| Compound | Space group | Case | Method | Result |
|---|---|---|---|---|
| Zr2TiCu | P4/mmm | +3% isotropic strain within the (100) plane | HSE06 | frequency of the lowest Γ-point optical mode (negative values denote imaginary frequencies) 107.8 cm-1 |
| half-Heusler HfPtGe | F-43m | +3.6% [001] uniaxial strain, lateral dimensions fixed | PET-OMAD-S (machine-learned potential) | frequency of the lowest Γ-point optical mode (negative values denote imaginary frequencies) 153.0 cm-1 |
| GdTaO4 | P2/c | +2% biaxial strain in the (001) plane, other dimensions held | r2SCAN | frequency of the lowest Γ-point optical mode (negative values denote imaginary frequencies) 93.33 cm-1 |
| AgAuCu2Sn8 | I4/mmm | - | r2SCAN | frequency of the lowest Γ-point optical mode (negative values denote imaginary frequencies) 42.62 cm-1 |
| V2CoC | R3m | constrained to the V2IrC lattice | PET-OMat-S (machine-learned potential) | frequency of the lowest Γ-point optical mode (negative values denote imaginary frequencies) 89.07 cm-1 |
| Ga2Al2As3Sb | R3m | - | PET-OMAD-S (machine-learned potential) | frequency of the lowest Γ-point optical mode (negative values denote imaginary frequencies) 43.50 cm-1; mean phonon thermal conductivity κph at a temperature of 300 K 20.10 W m⁻¹ K⁻¹; lattice thermal conductivity perpendicular to the c axis at room temperature 24.09 W m⁻¹ K⁻¹; Tr(κL)/3 at room temperature with zero isotopic mass variance 20.34 W m⁻¹ K⁻¹ |
| Hf2GaP | Cmcm | - | r2SCAN | frequency of the lowest Γ-point optical mode (negative values denote imaginary frequencies) 57.86 cm-1 |
| Cd3Se2Te | P3m1 | - | PBEsol | frequency of the lowest Γ-point optical mode (negative values denote imaginary frequencies) 18.85 cm-1 |
| Cd2SrAs2 | P-3m1 | - | PBEsol | frequency of the lowest Γ-point optical mode (negative values denote imaginary frequencies) 59.55 cm-1 |
| CrTiSi3C5 | P3m1 | - | r2SCAN | frequency of the lowest Γ-point optical mode (negative values denote imaginary frequencies) 88.68 cm-1 |
| Ca2Mg3Pd2 | C2/m | +2% biaxial strain in the (001) plane, other dimensions held | PBEsol | frequency of the lowest Γ-point optical mode (negative values denote imaginary frequencies) 73.67 cm-1 |
| NaLi3Sr2S4 | Cm | - | PET-MAD-S 1.6 (machine-learned potential) | frequency of the lowest Γ-point optical mode (negative values denote imaginary frequencies) 95.68 cm-1 |